formula; space group; functional; formation energy [eV/atom]
MoRh18Zn10B8; P4/mbm; r²SCAN; -0.42
La2Si3O9; P63/m; HSE06; -3.23
CaPrCrO4; Cmc21; r²SCAN+U; -3.14
SrGe(BO3)2; R-3; r²SCAN; -2.59
La3GaSe2; Fddd; r²SCAN+rVV10; -1.71
AgCuZnGeTe4; I-4; HSE06; -0.28
Ba3CrO6; R-3; PBEsol; -2.36
Y3Sb2Te; Immm; r²SCAN+rVV10; -1.51
pyrochlore Er2V2O7; -; r²SCAN; -3.29
Ag8CdAl2; C2/m; r²SCAN; -0.04
In8(AsClF5)(AsF6)7; P1; r²SCAN; -2.22
Li4Sn3Se8; R-3m; r²SCAN; -0.82